Formula  Space group  Functional  Remark  Energy of mixing from Ti4NiZn and V4NiZn in the P4/mmm structure [meV/atom]
TiV$_3$NiZn  I4/mmm, No. 139  LDA  doubtful: it includes the strain energy of another functional's geometry  46.05